Computed values

## wurtzite AlSb (P63mc), +4.5% shear strain between [11-20] and [0001]
SCAN results
elastic strain energy: 4.802 meV per atom
shearing stress (τ): 1.158 GPa

## SrPbGe2O6 (P4/mmm), ε_[001] = +1.5%, uniaxial
SevenNet-0 (machine-learned potential) results
elastic strain energy: 1.397 meV per atom
uniaxial stress σ (positive in tension): 2.526 GPa

## WMoS3Se (Cm), +6.75% shear strain between [001] and [010]
r2SCAN+D3(BJ) results
elastic strain energy: 23.13 meV per atom
shearing stress (τ): 5.872 GPa

## CaCdZnS3 (P3m1), (0001)-plane biaxial strain: +1%
DFT (PBE) results
elastic strain energy: 1.084 meV per atom
⟨σ_∥⟩ (tension positive): 0.790 GPa

## CuSnO2 (P4mm), ε_[001] = +1.5%, uniaxial
PBE+D3(BJ) results
remark: doubtful
elastic strain energy: -0.213 meV per atom

## Ga2Al2SbAs3 (R3m), +3% biaxial strain in the (11-20) plane
PET-OMat-S (machine-learned potential) results
elastic strain energy: 17.02 meV per atom
⟨σ_∥⟩ (tension positive): 3.486 GPa

## Na2CdSnSe4 (C2/m), -2.25% biaxial (010) strain at constant perpendicular cell length
DFT-LDA results
elastic strain energy: 7.531 meV per atom
⟨σ_∥⟩ (tension positive): -2.476 GPa

## ScInO3 (R3c), -2.4% biaxial strain in the (0001) plane
DFT (PBEsol) results
remark: doubtful
elastic strain energy: 14.88 meV per atom